[DFT (PBEsol)] CaAuAl (Pnma), r2SCAN structure, axes b < a < c: mean Fermi velocity v_F = 6.19 ×10⁵ m/s
[r2SCAN with spin–orbit coupling] CaPdIn (Pnma, orthorhombic), relaxed using the r2SCAN functional, b the shortest axis and c the longest: mean Fermi velocity v_F = 6.37 ×10⁵ m/s
[HSE06 hybrid DFT] TlTe (I4/mcm, tetragonal), at the r2SCAN equilibrium geometry (remark: without dispersion, so weakly bound layers or chains may lie too far apart): mean Fermi velocity v_F = 6.07 ×10⁵ m/s
[HSE06 hybrid DFT] Na3Cu4S4 (Pbam, orthorhombic), crystal structure from r2SCAN, cell edges c, a, b in order of increasing length: mean Fermi velocity v_F = 5.60 ×10⁵ m/s
[r2SCAN meta-GGA] Mg2Rh5GeB2 (P4/mbm, tetragonal), at the r2SCAN equilibrium geometry: mean Fermi velocity v_F = 4.95 ×10⁵ m/s
[r2SCAN with spin–orbit coupling] YZnSn2 (P4/nmm, tetragonal), at the r2SCAN equilibrium geometry: mean Fermi velocity v_F = 8.23 ×10⁵ m/s
[r2SCAN with spin–orbit coupling] antiperovskite Ni3InN, at the r2SCAN equilibrium geometry: mean Fermi velocity v_F = 3.77 ×10⁵ m/s
[HSE06 hybrid DFT] HfSb2 (P4/nmm, tetragonal), at the r2SCAN equilibrium geometry: mean Fermi velocity v_F = 8.26 ×10⁵ m/s
[DFT (PBEsol)] CrB-type CaSi, crystal structure from r2SCAN, cell edges c, a, b in order of increasing length: mean Fermi velocity v_F = 4.41 ×10⁵ m/s
[DFT (PBEsol)] Nb5Te4 (I4/m, tetragonal), at the r2SCAN equilibrium geometry: mean Fermi velocity v_F = 3.45 ×10⁵ m/s
[LAK] C14 Laves phase KAg2, at the r2SCAN equilibrium geometry: mean Fermi velocity v_F = 8.86 ×10⁵ m/s
[DFT (PBEsol)] Ca3Al2Ge2 (Immm, orthorhombic), r2SCAN-optimized geometry with lattice parameters a < b < c: mean Fermi velocity v_F = 5.07 ×10⁵ m/s
[HSE06 hybrid DFT] La2InSi2 (Pbam), r2SCAN structure, axes c < a < b: mean Fermi velocity v_F = 5.32 ×10⁵ m/s
[HSE06 hybrid DFT] Zr5Sb3S (P63/mcm, hexagonal), at the r2SCAN equilibrium geometry: mean Fermi velocity v_F = 4.55 ×10⁵ m/s
[HSE06 hybrid DFT] ZrNi4Zn (F-43m, cubic), at the r2SCAN equilibrium geometry: mean Fermi velocity v_F = 4.01 ×10⁵ m/s
[DFT (PBEsol)] NaPd3H2 (Cmmm, orthorhombic), crystal structure from r2SCAN, cell edges c, a, b in order of increasing length: mean Fermi velocity v_F = 6.04 ×10⁵ m/s